Calculated properties

Within PBE+D3(BJ), IrTe2 in P-3m1 (+1.5% uniaxial strain along [11-20]) is found to have a D(E) averaged from about 0.2 eV below to about 0.2 eV above E_F of 0.569 states/eV per atom, a mean Fermi velocity ⟨v_F⟩ of 5.996 10⁵ m/s, a ΔE vs. the undeformed cell of 1.359 meV/atom and a uniaxial stress (+ tensile, − compressive) of 1.230 GPa. Within DFT-PBE, Pb2NbZrO6 (lead niobium zirconium oxide) in Fm-3m, no. 225 (+1% uniaxial strain along [110]) is found to have a D(E) averaged from about 0.2 eV below to about 0.2 eV above E_F of 0.400 states/eV per atom, a ΔE vs. the undeformed cell of 0.438 meV/atom and a uniaxial stress (+ tensile, − compressive) of 0.827 GPa. ordered PdGe0.5Si0.5 in P21/m, no. 11 was studied in MS2, where its D(E) averaged from about 0.2 eV below to about 0.2 eV above E_F equals 0.271 states/eV per atom. Within DFT-r2SCAN, 1T-titanium diselenide in P-3m1, no. 164 is found to have a D(E) averaged from about 0.2 eV below to about 0.2 eV above E_F of 0.241 states/eV per atom and a mean Fermi velocity ⟨v_F⟩ of 3.949 10⁵ m/s. Within DFT-PBE, TiWN2 in R-3m is found to have a D(E) averaged from about 0.2 eV below to about 0.2 eV above E_F of 0.515 states/eV per atom and a mean Fermi velocity ⟨v_F⟩ of 6.112 10⁵ m/s. Within SCAN, CaPd2Ge2 (calcium palladium germanide) in I4/mmm, no. 139 is found to have a D(E) averaged from about 0.2 eV below to about 0.2 eV above E_F of 0.489 states/eV per atom. Within DFT-PBE, Co3Sn2Se2 in R-3m is found to have a D(E) averaged from about 0.2 eV below to about 0.2 eV above E_F of 0.527 states/eV per atom, a spin polarization P close to the Fermi level of 41.23 % and a maximum spin magnetic moment on a single atom of 0.300 Bohr magnetons. Ni2CuSn intermetallic in R3m, no. 160 (+1% biaxial strain in the (0001) plane) was studied in DFT-PBEsol, where its D(E) averaged from about 0.2 eV below to about 0.2 eV above E_F equals 0.508 states/eV per atom, its ΔE vs. the undeformed cell equals 2.425 meV/atom and its mean in-plane normal stress in the tension-positive convention equals 3.047 GPa. Within DFT-PBE, SnReSe4 (tin rhenium selenide) in P2/m, no. 10 is found to have a D(E) averaged from about 0.2 eV below to about 0.2 eV above E_F of 0.563 states/eV per atom, a spin polarization P close to the Fermi level of 24.38 % and a maximum spin magnetic moment on a single atom of 1.128 Bohr magnetons. Within DFT-r2SCAN, Ba2TiVO6 (barium titanium vanadium oxide) in P4/mmm, no. 123 (+1% uniaxial strain along [001]) is found to have a D(E) averaged from about 0.2 eV below to about 0.2 eV above E_F of 0.183 states/eV per atom, a spin polarization P close to the Fermi level of 99.97 %, a maximum spin magnetic moment on a single atom of 1.036 Bohr magnetons, a ΔE vs. the undeformed cell of 0.750 meV/atom and a uniaxial stress (+ tensile, − compressive) of 2.026 GPa. ZrWS3Se in P3m1 was studied in DFT (LDA), where its D(E) averaged from about 0.2 eV below to about 0.2 eV above E_F equals 0.238 states/eV per atom. body-centered cubic sodium was studied in DFT-PBEsol, where its D(E) averaged from about 0.2 eV below to about 0.2 eV above E_F equals 0.462 states/eV per atom, its mean Fermi velocity ⟨v_F⟩ equals 10.59 10⁵ m/s, its Hill shear modulus equals 2.74 GPa, its VRH Young's modulus equals 7.34 GPa, its elastic tensor component C11 equals 8.65 GPa and its elastic tensor component C12 equals 7.31 GPa. In experiments on it, the shear modulus is 2.53 GPa, the Young's modulus is 6.8 GPa (bcc), the C11 is 7.39 GPa (bcc, single crystal) and the C12 is 6.47 GPa (bcc, single crystal, 299 K).